| compound | space group | case | functional | remark | result |
|---|---|---|---|---|---|
| tetragonal NbRhCo2 | #123 | neutral Rh vacancy (VRh), 32-atom cell | SOGGA | - | density of states within about 0.4 eV of the Fermi level 1.065 states/eV per atom |
| orthorhombic Ag2ZnF5 | #63 | (001) slab, 5.3 Å film | r2SCAN+D3(BJ) | - | surface energy 0.43 J/m2 |
| monoclinic Al6P5Sb | #5 | (100) slab, 17.7 Å film | r²SCAN | - | theoretical band gap 1.14 eV |
| monoclinic Ba2LaCu5S6 | #12 | Sb replacing S (SbS) (3-fold site), 1 in 12 | r²SCAN | - | substitution energy 2.39 eV |
| monoclinic Ca2Cu2Sn | #15 | (100) slab, 14.1 Å film | GGA-PBEsol | - | theoretical band gap 0.00 eV |
| tetragonal V4MnAl | #123 | Nb replacing vanadium (Nb_V) (next to 4 Al, 1 Mn and 9 V), 1 in 16 | vdW-DF-cx | - | density of states within about 0.4 eV of the Fermi level 1.064 states/eV per atom |
| tetragonal SrZnAsF | #129 | - | r²SCAN | - | theoretical band gap 1.07 eV |
| tetragonal Pt3Ag5 | #123 | - | TM | doubtful | density of states within about 0.4 eV of the Fermi level 0.729 states/eV per atom |
| tetragonal MnFe2Ni | #139 | - | PET-OMat-S (machine-learned potential) | - | lowest optical phonon at the zone centre (negative if imaginary) 193.7 cm⁻¹ |
| Fe4CoNi11 | C2/m | - | GGA-PBEsol | - | density of states within about 0.4 eV of the Fermi level 0.835 states/eV per atom; spin polarisation near the Fermi level -56.57 %; largest spin moment on one atom 2.860 μB |
| tetragonal VRuMo2O10 | #75 | neutral O vacancy (Vac_O) (next to 1 V), 28-atom cell | r²SCAN | - | mean outward shift of the defect site's first shell of neighbours 0.273 Å; largest shift of a host atom 0.273 Å |
| cubic MgHf3N4 | #221 | neutral N vacancy (VN) (next to 4 Hf and 2 Mg), 32-atom cell | OFR2 | - | density of states within about 0.4 eV of the Fermi level 0.188 states/eV per atom |
| tetragonal Li2O | #136 | (101) slab, 10.0 Å film | r²SCAN | - | electron affinity 0.82 eV |
| monoclinic ordered Hf0.75Zr0.25O2 | #6 | N replacing O (NO) (site 2 of 8), 1 in 16 | r²SCAN | - | net spin moment of the cell 1 μB; largest spin moment on one atom 0.720 μB |
| cubic ZrVCo4 | #216 | neutral antisite Co on the vanadium sublattice (Co_V), 24-atom cell, from the pure elements | HSE | doubtful: it includes the strain energy of another functional's geometry | formation energy -1.99 eV |
| tetragonal La10Sn4O3 | #139 | - | r²SCAN | - | lattice constant a 5.010 Å; lattice constant c 37.22 Å |
| orthorhombic CaZnO2 | #62 | - | r²SCAN | - | mean electron effective mass 0.36 m_e |
| monoclinic Sr2ScZrO6 | #12 | N replacing O (NO) (3-fold site), 1 in 18 | SevenNet-l3i5 (machine-learned potential) | - | substitution energy 4.82 eV |
| orthorhombic CuInHfSe4 | #74 | Mn replacing Cu (MnCu), 1 in 4 | PBEsol0 | doubtful: the moment doesn't fit the electron count, so bands are partly filled on this k-mesh | theoretical widest gap near the Fermi level 0.953 eV; theoretical gap between filled and empty levels 0.000 eV; net spin moment of the cell 4.5 μB; largest spin moment on one atom 4.447 μB |
| Ti2SiAsTe2 | - | neutral Te vacancy (VTe) in a sheet, 24-atom cell | GGA-PBEsol | doubtful | work function 4.56 eV |
| tetragonal SrY3In4 | #123 | neutral antisite Sr on the Y sublattice (SrY) (site 3 of 3), 32-atom cell, from the pure elements | rev-vdW-DF2 | doubtful: it includes the strain energy of another functional's geometry | formation energy 0.43 eV |
| TiAl3 | I4/mmm | Hg substituting for Al (site 1 of 5), 8.33% Hg | r²SCAN | - | density of states within about 0.4 eV of the Fermi level 0.410 states/eV per atom |
| monoclinic Co4Al2Si3Ge | #8 | - | GGA-PBEsol | - | density of states within about 0.4 eV of the Fermi level 0.348 states/eV per atom; energy of mixing from Co2AlSi2 and Co2AlGe2 in the P-3m1 structure 7.776 meV/atom |
| In2GaP3 | Pmn21 | neutral Ga vacancy, 24-atom cell | HSE | - | theoretical widest gap near the Fermi level 0.452 eV; theoretical gap between filled and empty levels 0.000 eV |